{"formula": "La2Au3Al4Ge", "sg": "P-4m2", "case": "neutral Ge interstitial, 30-atom cell, from the pure elements", "xc": "PBEsol", "defect formation enthalpy ΔH_f [eV]": 2.1}
{"formula": "Y4Ni2InSn4", "sg": "P-1", "case": "neutral In interstitial, 33-atom cell, from the pure elements", "xc": "r²SCAN", "defect formation enthalpy ΔH_f [eV]": 1.7}
{"formula": "Zn₃Zr₁₂Hf", "sg": "No. 123", "case": "neutral C interstitial, 32-atom simulation cell, with respect to the elemental phases", "xc": "r²SCAN", "defect formation enthalpy ΔH_f [eV]": -1.6}
{"formula": "Cu3Si", "sg": "Pmmn", "case": "neutral Cu-on-Si antisite, 32-atom cell, Si-rich", "xc": "r²SCAN", "defect formation enthalpy ΔH_f [eV]": 0.3}
{"formula": "BiAgOSe", "sg": "No. 129", "case": "neutral Ag interstitial, 32-atom simulation cell, with respect to the elemental phases", "xc": "HSE06", "remark": "doubtful: it includes the strain energy of another functional's geometry", "defect formation enthalpy ΔH_f [eV]": 2.3}
{"formula": "Zn₂PdTi", "sg": "No. 216", "case": "neutral Ti vacancy, 32-atom simulation cell, with respect to the elemental phases", "xc": "MS-B86bl", "remark": "doubtful: it includes the strain energy of another functional's geometry", "defect formation enthalpy ΔH_f [eV]": 1.0}
{"formula": "RbKZnGe", "sg": "Amm2", "case": "neutral Ge vacancy (site 1 of 2), 32-atom cell, from the pure elements", "xc": "PBEsol", "defect formation enthalpy ΔH_f [eV]": 1.8}
{"formula": "Ba2Pt3CuGe4", "sg": "P-4m2", "case": "neutral Pt-on-Ge antisite (site 2 of 3), 30-atom cell, from the pure elements", "xc": "PET-OMat-S (machine-learned potential)", "defect formation enthalpy ΔH_f [eV]": 0.7}